Simulation summary

CaCo2Ge2 (space group I4/mmm, #139)
functional: AM05
density of states within about 0.2 eV of the Fermi energy: 0.490 states/eV per atom

V5Pd (space group C2/m, #12), under biaxial strain of -2.25% in the (001) plane, other dimensions fixed
functional: WC
density of states within about 0.2 eV of the Fermi energy: 0.883 states/eV per atom

BaSrAl4Se4Te4 (space group C222)
functional: r2SCAN
lowest photon energy hν with α ≥ 10 μm⁻¹: 3.467 eV
reflectance R at λ = 589 nm: 19.72 %
refractive index at 589 nm: 2.598
optical extinction coefficient at a wavelength of 589 nm: 0.000
refractive index at 193 nm: 1.887
optical extinction coefficient at a wavelength of 193 nm: 2.138

SrNiGa6 (space group P4/mmm), on the lattice of CaNiGa6
functional: PBEsol
average distance from each atom to its closest neighbor: 2.542 Å
avg. NN distance at the Sr site (16 neighbors): 3.305 Å

Co6PtGe4 (space group P3m1, #156), ε_biax = +3% in the (0001) plane
functional: TASK
calculated band gap: 0.00 eV

Mg2Zn3S2Se3 (space group Imm2, #44), ε_biax = +2% in the (010) plane
functional: vdW-DF2
hole eff. mass (directional harmonic avg.): 0.419 m₀

Fe2Pt2Ni3 (space group Cmmm, #65), uniaxially strained by +1% along [100]
functional: PBEsol
mean atomic volume: 12.3 Å³/atom

Hf6NO (space group R-3)
functional: BLYP
remark: doubtful: it includes the strain energy of another functional's geometry
heat of formation: -1.11 eV per atom